CsNaBe2Cl6 (space group #15) was studied in DFT-HSE06, where its calculated Eg (direct) equals 7.05 eV. Within DFT-HSE06, CaB2O3F2 (space group #5) is found to have a calculated Eg (direct) of 8.24 eV.